Calculated properties

At the PBEsol level, C substituting for N (next to 3 V) in Al3V3N8 in P-6 (12.5% C) shows a spin polarization around the Fermi energy of -0.65 %.
At the LDA level, the (110) surface of zinc-blende AlP in F-43m (3.9 Å film) shows an E_vac − E_CBM of 4.0 eV.